Computed values

1. ScMnRhPt [F-43m]: rMS-RPBEl magnetization M 1.19 Bohr magnetons per atom
2. La<sub>2</sub>Y<sub>3</sub>Ta<sub>2</sub>O<sub>12</sub> [C2/m]: SevenNet-l3i5 (machine-learned potential) transverse wave speed c<sub>T</sub> in a polycrystalline solid 2.949 km/s, Debye temperature derived from elastic moduli 402.9 K